Computed values

ordered Si0.5Ge0.25Sn0.25 [R3m, rhombohedral], neutral Ge antisite on the Sn site (Ge_{Sn}), 28-site supercell
functional: PBEsol
mean radial displacement of the defect's first coordination shell (positive outward): -0.134 Å
largest atomic shift in the host crystal: 0.135 Å

Ga2AlAsSb2 [Imm2, orthorhombic], neutral Sb antisite on the Al site (Sb_{Al}), 30-site supercell
functional: PBEsol
mean radial displacement of the defect's first coordination shell (positive outward): 0.239 Å
largest atomic shift in the host crystal: 0.365 Å

TaC [I4/mmm, tetragonal], neutral vacancy on the C sublattice (V_{C}), -1.6% biaxial strain in the (001) plane, 32-atom supercell
functional: PBE
mean radial displacement of the defect's first coordination shell (positive outward): 0.021 Å
largest atomic shift in the host crystal: 0.032 Å

SnGe3Si2N8 [Pm, monoclinic], neutral vacancy on the N sublattice (V_{N}) (site 2 of 8), 28-site supercell
functional: PBE
mean radial displacement of the defect's first coordination shell (positive outward): -0.140 Å
largest atomic shift in the host crystal: 0.461 Å

In2AsSb [P-4m2], neutral As vacancy, 32-atom cell
functional: r2SCAN
mean radial displacement of the defect's first coordination shell (positive outward): -0.265 Å
largest atomic shift in the host crystal: 0.306 Å

NiPS3 [C2/m, monoclinic], neutral P antisite on the Ni site (P_{Ni}), 30-site supercell
functional: PBE+D3(BJ)
mean radial displacement of the defect's first coordination shell (positive outward): 0.061 Å
largest atomic shift in the host crystal: 0.086 Å

NbSSe [P-6m2, hexagonal], neutral vacancy on the Se sublattice (V_{Se}), 24-site supercell
functional: PBE+D3(BJ)
mean radial displacement of the defect's first coordination shell (positive outward): 0.173 Å
largest atomic shift in the host crystal: 0.320 Å

LaPd3Se4 [Pm-3n, cubic], neutral Pd antisite on the Se site (Pd_{Se}), 32-site supercell
functional: PBE
mean radial displacement of the defect's first coordination shell (positive outward): 0.098 Å
largest atomic shift in the host crystal: 0.104 Å

RuIr [P-6m2, hexagonal], neutral vacancy on the Ir sublattice (V_{Ir}), 36-site supercell
functional: LDA
mean radial displacement of the defect's first coordination shell (positive outward): -0.039 Å
largest atomic shift in the host crystal: 0.053 Å

Cu2ZnGeSe4 [I-4, tetragonal], neutral Cu antisite on the Ge site (Cu_{Ge}), 32-site supercell
functional: LDA
mean radial displacement of the defect's first coordination shell (positive outward): -0.071 Å
largest atomic shift in the host crystal: 0.100 Å

Al2AsBi [P3m1, trigonal], neutral vacancy on the Al sublattice (V_{Al}) (next to 1 As and 3 Bi), 36-site supercell
functional: PBE
mean radial displacement of the defect's first coordination shell (positive outward): -0.357 Å
largest atomic shift in the host crystal: 0.405 Å

CuPt-ordered Ga0.5In0.5As [R3m, rhombohedral], neutral vacancy on the Ga sublattice (V_{Ga}), 28-site supercell
functional: r2SCAN
mean radial displacement of the defect's first coordination shell (positive outward): -0.587 Å
largest atomic shift in the host crystal: 2.215 Å

ordered Ga0.5Al0.5N [P3m1, trigonal], neutral vacancy on the N sublattice (V_{N}) (next to 1 Al and 3 Ga), 32-site supercell
functional: PBE
mean radial displacement of the defect's first coordination shell (positive outward): -0.059 Å
largest atomic shift in the host crystal: 0.086 Å

Si2CGe [R3m, rhombohedral], neutral C antisite on the Ge site (C_{Ge}), 28-site supercell
functional: PBE
mean radial displacement of the defect's first coordination shell (positive outward): -0.311 Å
largest atomic shift in the host crystal: 0.330 Å

Ta2Nb2CuAgAl10 [I4/mmm, tetragonal], neutral vacancy on the Nb sublattice (V_{Nb}), 32-site supercell
functional: PBE
mean radial displacement of the defect's first coordination shell (positive outward): 0.076 Å
largest atomic shift in the host crystal: 0.643 Å

TiSnS2Se2 [P3m1, trigonal], neutral Sn antisite on the Se site (Sn_{Se}) (next to 3 Sn), 24-site supercell
functional: r²SCAN+D3(BJ)
mean radial displacement of the defect's first coordination shell (positive outward): 0.057 Å
largest atomic shift in the host crystal: 0.426 Å

TiTaAl6 [Cmmm], neutral Al-on-Ti antisite, 32-atom cell
functional: PBEsol
mean radial displacement of the defect's first coordination shell (positive outward): 0.037 Å
largest atomic shift in the host crystal: 0.045 Å

In2Al2As3P [Fmm2, orthorhombic], neutral vacancy on the As sublattice (V_{As}) (site 2 of 2), 40-site supercell
functional: PBE
mean radial displacement of the defect's first coordination shell (positive outward): -0.215 Å
largest atomic shift in the host crystal: 0.629 Å

ordered W0.5Mo0.5S2 [P-3m1, trigonal], neutral S antisite on the W site (S_{W}), 48-site supercell
functional: PBE+D3(BJ)
mean radial displacement of the defect's first coordination shell (positive outward): 0.015 Å
largest atomic shift in the host crystal: 0.064 Å

Pb2ZrTiO6 [Pm], neutral O vacancy (next to 2 Zr), 30-atom cell
functional: PBEsol
mean radial displacement of the defect's first coordination shell (positive outward): 0.022 Å
largest atomic shift in the host crystal: 0.164 Å

Si5C3Ge2 [Cm, monoclinic], neutral vacancy on the C sublattice (V_{C}) (site 3 of 3), 30-site supercell
functional: PBE
mean radial displacement of the defect's first coordination shell (positive outward): -0.257 Å
largest atomic shift in the host crystal: 1.335 Å

VF2 [P42/mnm, tetragonal], neutral vacancy on the F sublattice (v_{F}), 24-site supercell
functional: PBE
mean radial displacement of the defect's first coordination shell (positive outward): -0.087 Å
largest atomic shift in the host crystal: 0.112 Å

Li4TiO4 [Cmcm, orthorhombic], neutral vacancy on the O sublattice (V_{O}) (site 2 of 2), 36-site supercell
functional: PBE
mean radial displacement of the defect's first coordination shell (positive outward): 0.096 Å
largest atomic shift in the host crystal: 0.171 Å

Ge7Si5 [Cm], neutral Ge vacancy (site 7 of 7), 36-atom cell
functional: PBE
mean radial displacement of the defect's first coordination shell (positive outward): -0.255 Å
largest atomic shift in the host crystal: 0.392 Å